Computed values

When a Ga atom (bonded to 4 O; 2.78 Å from the defect) at an O vacancy holding one H (charge -1; as H on metal; the missing O was bonded to 3 In; nearest metals In at 1.9 Å, In at 1.9 Å, In at 2.0 Å, Zn at 2.9 Å and Ga at 3.5 Å) in a-InGaZnO4 (cooling rate 3 K/ps) is calculated with HSE06 on r2SCAN geometries (remark: such values missed their lab check; a learned potential made the glass; metals trap two of the electrons, and in HSE06 such forms are almost never as stable as charge +1; includes a lasting rearrangement of the glass), the quadrupole coupling C_Q of ⁷¹Ga is 16.8 MHz. We ran r²SCAN on a Ga atom (bonded to 4 O; 3.50 Å from the defect) at an O vacancy holding one H (charge -1; as H on metal; the missing O was bonded to 3 Ga; nearest metals Ga at 1.6 Å, Ga at 1.9 Å, Ga at 2.4 Å, Ga at 3.2 Å and Ga at 3.5 Å) in glassy Ga2O3 (remark: such values missed their lab check; a learned potential made the glass; metals trap two of the electrons, and in HSE06 such forms are almost never as stable as charge +1; the sign means little, as η is near 1) and found that its quadrupole coupling C_Q of ⁷¹Ga is 11.9 MHz and its field-gradient asymmetry η is 0.96.